Computed values

We ran DFT-r2SCAN on Sr2AlO3F (space group P4/nmm) and found that its density is 4.88 g cm⁻³, its energy relative to competing phases is 17 meV atom⁻¹ and its cohesion energy is 5.80 eV/atom. When MgNi2F6 (space group P-31m) is calculated with DFT-HSE06, the calculated E_gap is 6.24 eV. When SrNiZn (space group Pnma) is calculated with DFT-r2SCAN, the modulus of elasticity in shear is 22 GPa and the elastic modulus (E) is 57 GPa. When the (113) YZrRu2 surface (space group P4/mmm) is calculated with DFT-r2SCAN, the electron work function is 3.38 eV. When Sc3GeN2 (space group P63/mmc) is calculated with revTPSS, the density is 4.68 g cm⁻³ and the N(EF) is 0.19 per eV per atom. We ran DFT-r2SCAN on Zr6MnTe2 (space group P-62m) and found that its bulk modulus K is 109 GPa. We ran DFT-r2SCAN on LaZnB5O10 (space group P21/c) and found that its density is 4.36 g cm⁻³, its energy relative to competing phases is 0 meV atom⁻¹ and its cohesion energy is 6.54 eV/atom. When BaAs2Se4 (space group P21/c) is calculated with the study of doping limits (r²SCAN+rVV10, against HSE06's band edges), the n-type dopability limit below the conduction-band minimum (CBM) is 0.49 eV, the p-type doping limit relative to the valence band maximum is 0.09 eV and the min(n-type doping limit below CBM, p-type doping limit above VBM) is 0.09 eV. When Zr3TaN2 (space group Cmcm) is calculated with DFT-r2SCAN, the E_f is -1.26 eV/atom. When Ti3Co4Ga (space group R-3m) is calculated with DFT-r2SCAN, the ΔE for the lowest-energy site swap of two unlike atoms is 0.37 eV. We ran DFT-r2SCAN on Mg2Co3Si (space group P63/mmc) and found that its density is 5.31 g cm⁻³, its energy relative to competing phases is -23 meV atom⁻¹, its cohesion energy is 3.91 eV/atom and its N(EF) is 0.62 per eV per atom. We ran DFT-r2SCAN on Tl3NbSe4 (space group I-43m) and found that its net spin moment is 0.00 μB per atom. We ran DFT-r2SCAN on Sc2Mg2C (space group R-3m) and found that its modulus of elasticity in shear is 36 GPa and its elastic modulus (E) is 90 GPa. We ran DFT-HSE06 on Ca5(BO3)3F (space group Cm) and found that its calculated E_gap is 6.04 eV. When Ba8Zn7SnAs8F8 (space group I-4m2) is calculated with r²SCANh, the density is 5.71 g cm⁻³ and the energy relative to competing phases is 49 meV atom⁻¹. When CrTa11N12 (space group C2) is calculated with DFT-r2SCAN, the density is 14.37 g cm⁻³, the energy relative to competing phases is 66 meV atom⁻¹, the cohesion energy is 7.44 eV/atom and the N(EF) is 0.04 per eV per atom. We ran DFT-r2SCAN on Y5GaSe4 (space group I4/m) and found that its net spin moment is 0.00 μB per atom. We ran r²SCAN+U on Sr3HgV12O32 (space group C2/m) (remark: the magnetic order is undecided) and found that its net spin moment is 0.04 μB per atom. We ran DFT-HSE06 on MgAs2O6 (space group P-31m) and found that its calculated direct band gap is 5.41 eV and its calculated E_gap with SO coupling is 5.29 eV. We ran r²SCAN+rVV10 on Ca3In2Br8 (space group C2/m) and found that its modulus of elasticity in shear is 4 GPa and its elastic modulus (E) is 11 GPa. When D019 Mn3Ga (space group P63/mmc) is calculated with DFT-r2SCAN, the E_f is -0.15 eV/atom. We ran r²SCAN+rVV10 on In15WSe16S8 (space group P1) and found that its largest site-resolved magnetic moment is 0.54 μ_B and its μ0M is 0.01 T. Measurements on Sr3Al2O6 (Pa-3) find a band gap of 6.3 eV. When Sr3Al2O6 (space group R32) is calculated with DFT-HSE06, the calculated E_gap is 5.07 eV. We ran DFT-HSE06 on Ag2ZnGeTe2S2 (space group C2) and found that its mean atomic volume is 25.9 Å³/atom. When S2O5F2 (space group P-421c) is calculated with r²SCAN+rVV10, the density is 2.42 g cm⁻³, the energy relative to competing phases is -3 meV atom⁻¹ and the cohesion energy is 3.91 eV/atom. We ran DFT-r2SCAN on the (221) MgZr8 surface (space group Cmcm) and found that its E_surf is 1.69 J/m². When Zn4Ni5Te3O18 (space group P3) is calculated with r²SCAN+U (remark: the magnetic order is undecided), the net spin moment is 0.07 μB per atom. When the (010) NdHf2F11 surface (space group Ibam) is calculated with DFT-r2SCAN, the energy of adsorption of CO using the density functional chosen for this attempt is -0.317 eV and the bond length of adsorbed CO is 1.121 angstrom. When RaSr23Zr4O32 (space group Cmmm) is calculated with DFT-r2SCAN, the modulus of elasticity in shear is 57 GPa and the elastic modulus (E) is 141 GPa. When the (100) Sc2W3Si4 surface (space group Pnma) is calculated with DFT-r2SCAN, the electron work function is 3.78 eV. When MgNi27Si26 (space group Pm-3m) is calculated with DFT-r2SCAN, the E_f is -0.26 eV/atom. When the (100) YSc2Mg2 surface (space group Cmcm) is calculated with DFT-r2SCAN, the E_surf is 1.09 J/m².